First-principles data

Ti_W in freestanding 1L WS2 (2H phase, biaxial strain ε = +2%); hybrid DFT (HSE06) (remark: such values missed their lab check); transition level above valence band (+1/0): -0.24 eV; transition level below conduction band (+1/0): 2.11 eV; transition level relative to the vacuum level (+1/0): -6.26 eV; transition level above valence band (0/-1): 0.77 eV; transition level below conduction band (0/-1): 1.10 eV; transition level relative to the vacuum level (0/-1): -5.25 eV
zinc-blende SiGe (F-43m), Ga on Si's site next to interstitial H, an ordered alloy, net spin 1 μB at charge -1 and 0 μB at charge -2, in a metastable form at charge -1; DFT (r2SCAN) (remark: one charge is never the lowest (negative U); the pair isn't bound at some charges; depends on the cell's size; this method missed its lab check); transition level above valence band (-1/-2): 0.30 eV; transition level below conduction band (-1/-2): 0.47 eV
alpha-quartz silica, gallium–magnesium complex (GaSi–MgSi), minimum-energy configuration at every charge state; hybrid DFT (HSE06) (remark: the pair may not be bound; its two charges lie on unlike sites or axes; not checked against measurements); transition level above valence band (-1/-2): 3.50 eV
B-niobium pentoxide, interstitial gold atom (Au(i)); G0W0@r2SCAN + r2SCAN relaxation energies (remark: a lower state may be missing; spin-orbit coupling matters here, and is left out; less sure for a partly filled d or f shell; the host's gap is unsure; not converged with the cell's size; not checked against measurements); transition level above valence band (+3/+1): 1.63 eV